First-principles data

| Compound | System | Functional | Remark | E(+1/0) − E_V in terms of the 4H-SiC valence band edge [eV] | E(0/-1) − E_V in terms of the 4H-SiC valence band edge [eV] |
|---|---|---|---|---|---|
| regular C-C bond with added 2 H near the interface of SiO2 on the polar faces of 4H-SiC (model 4) | 1.1 Å into the 4H-SiC from interface 1, the Si face, (0001), of 4H-SiC against SiO2 | DFT-r2SCAN | one site in one model; one charge is only metastable; the same calculation in HSE06 missed its lab check | -0.45 | 3.94 |